metathesis reaction AlH(CH3)Cl + BH3 → AlH2Cl + BH2CH3 in the gas phase; ωB97X-D3(BJ); new Al–H bond length in the first product 1.57 Å; Mayer bond index for the Al-H bond formed in the first product 0.95; Al Hirshfeld charge (first product) 0.52 e; newly formed B–C bond distance in product 2 1.56 Å; Mayer bond order (MBO) of the newly formed B–C bond in the second product 1.16; net charge on B in the second product from Hirshfeld population analysis 0.18 e